## CoRh3O6 (Pc)
r2SCAN+U results
enthalpy of formation: -1.03 eV/atom

## Ni3SiO5 (P21/m)
r2SCAN+U results
calculated density: 5.40 g/cm³
signed distance to the hull of all other phases (positive above): 11 meV/atom

## YRhWO6 (P21)
r²SCAN results
theoretical bandgap energy: 1.50 eV

## RhF2 (P21/c)
UppASD on a fit to orders in HSE06 results
Néel temperature used in the spin-dynamics simulation: 35 K